Simulation summary

At the SCAN level, Pb4Sn3S7 (Imm2) (remark: doubtful: the gap is so narrow that the bands may be crossed or inverted) shows a theoretical electronic band gap of 0.06 eV.
At the HSE06 level, MnPdSeS3 (Cm) shows a theoretical electronic band gap of 0.00 eV.
According to BEEF-vdW, ordered Hf0.5Zr0.5Ga (C2) has a theoretical electronic band gap of 0.00 eV.
At the rev-vdW-DF2 level, InGaSTe (P3m1) shows a theoretical electronic band gap of 0.00 eV.